First-principles data

With HSE06-D3(BJ)//r²SCAN+rVV10, we obtain for the reaction PH3(g) + CH3* → PH2* + CH4(g) (exchange with a surface group; the molecule's H atom bonds to the surface group's C atom, and the rest of the molecule stays on the surface) at a surface Ga atom at the trench's edge on otherwise clean GaAs(001)-β2(2×4) (a neighbouring As bears H, 2.55 nm² cell) (remark: not checked against measurements) an adsorption energy of the reactant before it reacts (negative values mean binding) of -0.95 eV, an overall reaction energy, from separated reactants to separated products of -0.15 eV, a reaction energy excluding product desorption (separated reactants to adsorbed products) of -0.46 eV and a product desorption energy of 0.31 eV.
Calculations on Se on N's site at the extrinsic stacking fault on (0001) in GaN (space group P63mc) (charge +1) with r2SCAN (remark: not checked against measurements) yield a dopant segregation energy at the site closest to the fault plane, taken from the side of the polar fault with the lower dopant energy, negative values meaning segregation is favored of 0.129 eV and a dopant segregation energy at the most favorable site near the fault, taken from the side of the polar fault with the lower dopant energy, negative values meaning segregation is favored of -0.027 eV.
With r2SCAN, we obtain for an O atom (bonded to 1 In and 2 Ga; to 2 In and 2 Ga without the defect; 3.35 Å from the defect) at an O vacancy (charge +2; the missing O was bonded to 3 Ga; nearest metals Ga at 1.7 Å, Ga at 2.1 Å, Ga at 2.7 Å, Ga at 2.7 Å and In at 3.3 Å) in a-InGaZnO4 (cooling rate 3 K/ps) (remark: such values missed their lab check; a learned potential made the glass; includes a lasting rearrangement of the glass) a ¹⁷O NMR quadrupolar coupling parameter C_Q of 3.45 MHz and a quadrupolar asymmetry of 0.25.
Calculations on Ru/Ir(100), single adatom at a close-packed step with RPBE (remark: functionals disagree on its spin) yield an adatom energy at the step bottom relative to the terrace of -0.256 eV.
Calculations on the point defect Ir_i in baddeleyite-type HfO2 (M_tot = 0 μ_B at q = +1, M_tot = 1 μ_B at q = 0) with r2SCAN (remark: one charge is never the lowest (negative U); such energies were too low in their lab check) yield a vertical excitation energy from the defect level to the CBM, initial charge state 0 of 2.42 eV.
Calculations on H_i at the SiO2/GaN interface for both polarities of GaN (interface 2: SiO2 on the (000-1) N-terminated face of GaN, site 4.8 Å into the GaN, bonded to 1 N at q = +1, to 3 Ga at q = -1) with HISS (remark: one site in one model; one charge is only metastable; the same calculation in HSE06 missed its lab check) yield an Et − Ev (+1/0), GaN of 4.29 eV.
Calculations on the etch step (*O)Si(CH3)3 + HF(g) → *OH + SiF(CH3)3(g) (HF breaking the last Si-O back bond) on OH-terminated SiO2(101) (α-cristobalite, single silanols, 4.9 OH nm⁻²) (1.63 nm² supercell) with r²SCAN+rVV10 (remark: this method missed its lab check on barriers; a lower path may exist) yield an activation energy Ea with respect to the adsorbed reactant state of 1.45 eV, a ΔETS vs. isolated reactants of 0.72 eV and a ΔE‡_rev (adsorbed products → TS) of 1.46 eV.
With HSE06 ΔSCF, we obtain for an O atom (bonded to 1 H at 0.96 Å and 1 Si at 1.65 Å with an angle of 116°; 0.7 Å into the amorphous SiO2 from the interface) in a stack of SiO2 on Si(111) (model 2) (remark: atoms' shifts narrowly missed their lab check; one small model of the interface) an EB − ⟨EB⟩ for O 1s (average taken inside the amorphous SiO2) of -1.06 eV.